Calculations on V_F⁰ (site 1 of 3) in KTeOF₃ (P2₁) (24-site supercell, all Δμ = 0 relative to the elemental phases) with r2SCAN yield a formation energy of 4.39 eV.

Calculations on Cᵢ⁰ in MgAu₆Zn₅ intermetallic (C2/m) (24-site supercell, all Δμ = 0 relative to the elemental phases) with r2SCAN+SOC (remark: doubtful: it includes the strain energy of another functional's geometry) yield a formation energy of 3.57 eV.

With r2SCAN, we obtain for V_Cs⁰ in Cs₂NbSBr₅ (I4mm) (36-site supercell, all Δμ = 0 relative to the elemental phases) a formation energy of 5.23 eV.

With r2SCAN, we obtain for V_Co⁰ in cobalt gold sulfide Co₂AuS₄ (I4₁/amd) (28-site supercell, all Δμ = 0 relative to the elemental phases) a formation energy of 3.50 eV.

With PBEsol, we obtain for S_Te⁰ in HgZn₂S₂Te (P3m1) (24-site supercell, all Δμ = 0 relative to the elemental phases) a formation energy of -0.82 eV.

With optB88-vdW, we obtain for Cuᵢ⁰ in AuCu₆Sn₅ intermetallic (P6̄m2) (36-site supercell, all Δμ = 0 relative to the elemental phases) (remark: doubtful: it includes the strain energy of another functional's geometry) a formation energy of -0.55 eV.

With PET-OMat-S (machine-learned potential), we obtain for Al_Ga⁰ (site 4 of 4) in gallium aluminum nitride Ga₄Al₃N₇ (Cm) (28-site supercell, all Δμ = 0 relative to the elemental phases) a formation energy of -1.85 eV.

With mBEEF, we obtain for Sbᵢ⁰ in In₄Ga₂As₃Sb₃ (P3m1) (36-site supercell, all Δμ = 0 relative to the elemental phases) (remark: doubtful: it includes the strain energy of another functional's geometry) a formation energy of 1.89 eV.

Calculations on a neutral Ba vacancy in Ba2PdAu6Si (R-3m) (30-atom cell, from the pure elements) with WC (remark: doubtful: it includes the strain energy of another functional's geometry) yield a formation energy of 4.22 eV.

With r2SCAN, we obtain for Oᵢ⁰ in Zr₂Co₂Al intermetallic (P4/mbm) (30-site supercell, all Δμ = 0 relative to the elemental phases) a formation energy of -3.36 eV.

Calculations on Hᵢ⁰ in gallium aluminum nitride GaAlN₂ (P4/nmm) (32-site supercell, all Δμ = 0 relative to the elemental phases) with SCAN+rVV10 yield a formation energy of 3.43 eV.

Calculations on a neutral Ca-on-Sn antisite in CaLaAuSn (F-43m) (32-atom cell, from the pure elements) with MS1 (remark: doubtful: it includes the strain energy of another functional's geometry) yield a formation energy of 1.91 eV.

With HSE06, we obtain for a neutral Ti vacancy in Ti6N (P-31m) (28-atom cell, N-rich) (remark: doubtful: it includes the strain energy of another functional's geometry) a formation energy of 2.75 eV.

With HSE06, we obtain for a neutral Sn-on-Hf antisite (site 2 of 3) in Hf5C3Sn2 (P-1) (30-atom cell, from the pure elements) (remark: doubtful: it includes the strain energy of another functional's geometry) a formation energy of 4.83 eV.

Calculations on V_Te⁰ in a sheet of Ga₂TeSe (32-site supercell, all Δμ = 0 relative to the elemental phases) with r2SCAN yield a formation energy of 2.51 eV.

Calculations on V_Zr⁰ (site 2 of 3) in zirconium tantalum tungsten carbide Zr₃TaWC₅ (Cm) (30-site supercell, all Δμ = 0 relative to the elemental phases) with optPBE-vdW (remark: doubtful: it includes the strain energy of another functional's geometry) yield a formation energy of 8.37 eV.

With HSE06, we obtain for a neutral P-on-B antisite in LaCo2BP (I4mm) (25-atom cell, from the pure elements) (remark: doubtful: it includes the strain energy of another functional's geometry) a formation energy of -1.32 eV.

With r2SCAN, we obtain for V_Mn⁰ (site 1 of 3) in Nb₆Mn₅Ru intermetallic (Immm) (24-site supercell, all Δμ = 0 relative to the elemental phases) a formation energy of 1.31 eV.

Calculations on Hf_In⁰ in hafnium indium nitride Hf₂InN (P6₃/mmc) (32-site supercell, all Δμ = 0 relative to the elemental phases) with PET-OMAD-S (machine-learned potential) yield a formation energy of 0.54 eV.

Calculations on V_N⁰ (site 2 of 3) in titanium nitride Ti₆N₅ (C2/m) (33-atom supercell, N-rich conditions) with r2SCAN yield a formation energy of 3.86 eV.

Calculations on V_Ir⁰ in ruthenium iridium silicide Ru₂IrSi₃ (P4/mmm) (24-site supercell, all Δμ = 0 relative to the elemental phases) with PET-MAD-S 1.6 (machine-learned potential) yield a formation energy of 0.88 eV.

Calculations on V_Mg⁰ (site 1 of 4) in Ba₃SrMg₈ intermetallic (P3m1) (36-site supercell, all Δμ = 0 relative to the elemental phases) with r2SCAN yield a formation energy of 1.02 eV.

Calculations on Nb_Pt⁰ (site 2 of 4) in Zr₂NbPt₉ intermetallic (P4/mmm) (24-site supercell, all Δμ = 0 relative to the elemental phases) with HSE06 (remark: doubtful: it includes the strain energy of another functional's geometry) yield a formation energy of 1.51 eV.

Calculations on Inᵢ⁰ in Y₃Rh₄In₇ intermetallic (P1̄) (28-site supercell, all Δμ = 0 relative to the elemental phases) with PBEsol yield a formation energy of 0.94 eV.